First-principles data

Q: What does HSE06+D3(BJ) give for GeSSe (space group P21/c)?
A: The ΔH_f is -0.39 eV per atom.

Q: What does DFT-r2SCAN give for Cd4S3Se2Sn (space group Imm2) (keeping the Pb4SnS3Se2 lattice)?
A: The frequency of the lowest Γ-point optical mode (negative values denote imaginary frequencies) is -137.6 1/cm.

Task: estimate the DFT-r2SCAN result for CaH6Pd (space group R-3m).
Answer: electron effective mass m* 0.36 m0

Q: What does GAM give for InB2AlSb4 (space group R3m)?
A: The ΔH_f is 0.61 eV per atom.